We ran r2SCAN+rVV10 on the LiO (0001)/rhombohedral MoS2 (0001) interface and found that its work of separation is 0.414 J/m2, its shortest interfacial contact distance is 2.80 Å and its interfacial dipole energy is -1.24 eV.
We ran r2SCAN+rVV10 with HSE06 band edges on TaBO4 (110) on top of Ba2PbO4 (001) and found that its valence band lineup (TaBO4 measured from Ba2PbO4) is -1.70 eV and its conduction band lineup (TaBO4 measured from Ba2PbO4) is 1.18 eV.
We ran r2SCAN+rVV10 on ordered ZnTe0.5Se0.5 [R3m, no. 160] and found that its ρ is 5.55 g/cc, its energy relative to competing phases is 31 meV per atom and its cohesive energy of the solid is 2.79 eV/atom.
When the K2MgH4 (001)/InP (110) interface is calculated with r2SCAN+rVV10, the work of separation is 0.529 J/m2, the shortest interfacial contact distance is 1.82 Å and the interfacial dipole energy is -3.16 eV.